Simulation summary

Cd4ZnTe5 [R3m]; HSE06 hybrid DFT; highest principal lattice thermal conductivity at 300 K from the Peierls–Boltzmann equation with the HSE06 hybrid functional 4.62 W/m·K; HSE06 gain in phonon thermal conductivity at 300 K on removing isotope scattering 1.4 %
calcium cadmium sulfide Ca4CdS5 [R3m]; HSE06 hybrid DFT; highest principal lattice thermal conductivity at 300 K from the Peierls–Boltzmann equation with the HSE06 hybrid functional 7.87 W/m·K; HSE06 gain in phonon thermal conductivity at 300 K on removing isotope scattering 1.3 %